Computed values

With r²SCAN, we obtain for the (10-10) surface of Pd2NiAu (space group R-3m) (5.6 Å film) a near-Fermi-level density of states (DOS, window half-width ≈ 0.2 eV) of 0.665 states/eV per atom, a spin polarisation in the vicinity of the Fermi level of -52.45 % and a largest atomic spin magnetic moment of 1.269 Bohr magnetons. With GGA-PBEsol, we obtain for PdZrAs (space group No. 157) a near-Fermi-level density of states (DOS, window half-width ≈ 0.4 eV) of 0.587 states/eV per atom. With GGA-PBEsol, we obtain for silver on the sodium site (Ag_Na) in Na2KBO3 (space group No. 59) (site fraction 1/8) a ΔE_sub of 2.9 eV. Calculations on beta1-Cu3Al (space group Fm-3m) with rev-vdW-DF2 yield a near-Fermi-level density of states (DOS, window half-width ≈ 0.4 eV) of 0.271 states/eV per atom. With GGA-PBEsol, we obtain for CoRh2 (space group No. 164) a minimum optical phonon frequency ω_min at the Γ point (imaginary modes negative) of 76.42 cm-1. With HSE, we obtain for the (001) face of Rh2Ta (space group No. 62) (16.5 Å thick film) a near-Fermi-level density of states (DOS, window half-width ≈ 0.2 eV) of 0.382 states/eV per atom. With r2SCAN+D3(BJ), we obtain for IrWO5 (space group Amm2) a near-Fermi-level density of states (DOS, window half-width ≈ 0.4 eV) of 0.251 states/eV per atom. Calculations on Cu2MgSe2 (space group No. 166) with r²SCAN yield a mean atomic volume of 18 Å³/atom. Calculations on the (001) face of Sn6InRh4 (space group No. 121) (4.8 Å thick film) with r2SCAN+SOC yield a work function Φ of 4.7 eV. With r²SCAN, we obtain for ordered CuAl0.5Ga0.5O2 (space group No. 44) a CBM effective mass of 0.57 mₑ. Calculations on a neutral hydrogen interstitial defect (H_i) in ordered Sn0.0625Ge0.875Si0.0625 (space group No. 160) (periodic cell with 48 atoms) with HSE yield a calculated largest spacing between adjacent energy levels near the Fermi level of 0.308 eV and a calculated energy of the lowest unoccupied state relative to the highest occupied state of 0.000 eV. With SOGGA, we obtain for oxygen on the nitrogen site (O_N) (site 2 of 4) in ordered Sc0.625Al0.375N (space group No. 10) (site fraction 1/16) (remark: doubtful: it includes the strain energy of another functional's geometry) a ΔE_sub of -2.8 eV. Calculations on the (100) face of Cu2La2O5 (space group No. 55) (8.1 Å thick film) with r2SCAN+SOC yield a near-Fermi-level density of states (DOS, window half-width ≈ 0.2 eV) of 0.406 states/eV per atom. Calculations on a neutral Se vacancy (site 1 of 5) in Zr2Sn3S5Se5 (space group P3m1) (45-atom cell) with r2SCAN0 yield a calculated largest spacing between adjacent energy levels near the Fermi level of 1.668 eV and a calculated energy of the lowest unoccupied state relative to the highest occupied state of 1.668 eV. Calculations on the (001) face of GaHg2CsSe4 (space group No. 23) (9.1 Å thick film) with SG4 (remark: doubtful: it includes the strain energy of another functional's geometry) yield a surface formation energy of 0.1 J/m2. With HSE, we obtain for selenium on the vanadium site (Se_V) in inverse trirutile V2WO6 (site fraction 1/8) (remark: doubtful: it includes the strain energy of another functional's geometry) a ΔE_sub of 8.0 eV.